Calculated properties

silicon [Fd-3m], ordered Ti-for-Si substitution (1 per 16 Si sites), neutral Si15Ti supercell, space group F-43m, (111)[11-2] shear, all other stress components relaxed; DFT (r2SCAN) (remark: the structure may change to another form before the highest stress); true shear stress (at 28% shear strain): 5.99 GPa
AlN [P63mc], ordered alloy with B on 1 of 8 Al sites, wurtzite structure, neutral Al7BN8 cell of symmetry P3m1, in shear on (10-10) along [-12-10], other stresses relaxed; DFT (PBEsol); true shear stress (at 21% shear strain): 17.3 GPa; true shear stress (at 22.8% shear strain): 16.8 GPa; true shear stress (at 24.5% shear strain): 14.5 GPa